Computed values

the reaction SiCH3* → CH3* + Si* on Si-terminated NbSi2(10-12) | rev-vdW-DF2 (remark: the surface itself rearranges) | C-Si bond length in the transition state (breaking bond): 2.63 Å | absolute value of the transition-state imaginary frequency, frozen slab: 110 cm⁻¹ | net Bader charge of the adsorbate at the transition state: -0.44 e | zero-point energy contribution to the forward activation barrier: -0.06 eV
the reaction SiI3CH2CHCH2* → CH2CHCH2* + SiI3* on Ni/Si-terminated NiSi(111) | rev-vdW-DF2 | C-Si bond length in the transition state (breaking bond): 2.56 Å | absolute value of the transition-state imaginary frequency, frozen slab: 136 cm⁻¹ | net Bader charge of the adsorbate at the transition state: -0.93 e | zero-point energy contribution to the forward activation barrier: -0.07 eV
decomposition of surface-bound SiFCH3 to surface-bound CH3 and SiF on silicon-terminated tetragonal WSi2(112) | rev-vdW-DF2 | C-Si bond length in the transition state (breaking bond): 2.10 Å | absolute value of the transition-state imaginary frequency, frozen slab: 152 cm⁻¹ | net Bader charge of the adsorbate at the transition state: -0.27 e | zero-point energy contribution to the forward activation barrier: -0.04 eV
the reaction SiCH3* → CH3* + Si* on Ru(0001) | rev-vdW-DF2 | C-Si bond length in the transition state (breaking bond): 2.36 Å | absolute value of the transition-state imaginary frequency, frozen slab: 126 cm⁻¹ | net Bader charge of the adsorbate at the transition state: 0.32 e | zero-point energy contribution to the forward activation barrier: -0.06 eV
the reaction SiCl2CH3* → CH3* + SiCl2* on Si-terminated C49-TiSi2(021) (axes a < c < b) | rev-vdW-DF2 | C-Si bond length in the transition state (breaking bond): 2.21 Å | absolute value of the transition-state imaginary frequency, frozen slab: 236 cm⁻¹ | net Bader charge of the adsorbate at the transition state: -0.56 e | zero-point energy contribution to the forward activation barrier: -0.05 eV
CH3 transfer from adsorbed Si(CH3)(OC(CH3)(CHC(CH3)(O))) to the Mo(110) surface leaving adsorbed SiOC(CH3)(CHC(CH3)(O)) | rev-vdW-DF2 | C-Si bond length in the transition state (breaking bond): 2.25 Å | absolute value of the transition-state imaginary frequency, frozen slab: 347 cm⁻¹ | net Bader charge of the adsorbate at the transition state: -1.88 e | zero-point energy contribution to the forward activation barrier: -0.09 eV
SiHCH3 dissociation into CH3 and SiH on the Si-terminated (011) surface of IrSi (lattice axes b < a < c) | rev-vdW-DF2 | C-Si bond length in the transition state (breaking bond): 2.18 Å | absolute value of the transition-state imaginary frequency, frozen slab: 207 cm⁻¹ | net Bader charge of the adsorbate at the transition state: 0.54 e | zero-point energy contribution to the forward activation barrier: -0.05 eV
dissociation of adsorbed SiCH3 into adsorbed CH3 and an adsorbed Si atom on Si-terminated CoSi2(111) | rev-vdW-DF2 | C-Si bond length in the transition state (breaking bond): 2.21 Å | absolute value of the transition-state imaginary frequency, frozen slab: 266 cm⁻¹ | net Bader charge of the adsorbate at the transition state: -0.07 e | zero-point energy contribution to the forward activation barrier: -0.06 eV